Computed values

gaseous Zr(MeCp)Me (name: methyl(methylcyclopentadienyl)zirconium) was studied in ωB97X-D3(BJ), where its vibrational zero-point energy equals 3.942 eV.
Within ωB97X-D3(BJ), gaseous AlCl3(thf)⁻ (doublet, in loosely held pieces, anion of: trichloro(tetrahydrofuran)aluminium) (remark: the ion is at best metastable) is found to have a vibrational zero-point energy of 3.347 eV.
gaseous RuH2(CO) (name: carbonyldihydridoruthenium) was studied in ωB97X-D3(BJ), where its vibrational zero-point energy equals 0.635 eV, its lowest harmonic vibrational frequency equals 397 1/cm and its highest normal-mode frequency (harmonic) equals 2248 1/cm.
gaseous RuI(CO)3 (name: tricarbonyliodoruthenium) was studied in ωB97X-D3(BJ), where its vibrational zero-point energy equals 0.702 eV, its lowest harmonic vibrational frequency equals 42 1/cm and its highest normal-mode frequency (harmonic) equals 2248 1/cm.
Within ωB97X-D3(BJ), gaseous RhCl(PF3)2⁺ (doublet, cation of: chlorobis(trifluorophosphine)rhodium) is found to have a vibrational zero-point energy of 0.654 eV.
gaseous SnH(OMe)⁺ (doublet, cation of: hydrido(methoxo)tin) was studied in ωB97X-D3(BJ), where its vibrational zero-point energy equals 1.266 eV, its lowest harmonic vibrational frequency equals 51 1/cm and its highest normal-mode frequency (harmonic) equals 3181 1/cm.
gaseous WF5(NH2) (name: amidopentafluorotungsten) was studied in ωB97X-D3(BJ), where its vibrational zero-point energy equals 1.049 eV.
gaseous CBrI (name: bromoiodomethylene) was studied in ωB97X-D3(BJ), where its vibrational zero-point energy equals 0.088 eV.